Computed values

* In17N12 (P-4m2, #115): r2SCAN+rVV10 Wulff shape elongation 1, flatness of the crystal's equilibrium form 2.29, fraction of the Wulff shape covered by the predominant {hkl} family 56 %, Wulff-averaged surface energy 0.95 J/m2, 5 nm particle formation energy 0.068 eV atom⁻¹, sphericity of the equilibrium crystal shape 0.78
* Cu3Sb (Cmcm): r²SCAN (remark: with most of the surface rearranged) Wulff shape elongation 1.05, flatness of the crystal's equilibrium form 1.65, fraction of the Wulff shape covered by the predominant {hkl} family 36 %, Wulff-averaged surface energy 0.78 J/m2, 5 nm particle formation energy 0.136 eV atom⁻¹, sphericity of the equilibrium crystal shape 0.89
* AlReO4 (P2/c): r²SCAN Wulff shape elongation 1.1, flatness of the crystal's equilibrium form 1.29, fraction of the Wulff shape covered by the predominant {hkl} family 21 %, Wulff-averaged surface energy 1.32 J/m2, 5 nm particle formation energy -2.202 eV atom⁻¹, sphericity of the equilibrium crystal shape 0.93
* Hf2Zr7InC8Sb (P-6m2, #187): r²SCAN Wulff shape elongation 1, flatness of the crystal's equilibrium form 12.02, fraction of the Wulff shape covered by the predominant {hkl} family 86 %, Wulff-averaged surface energy 0.56 J/m2, sphericity of the equilibrium crystal shape 0.40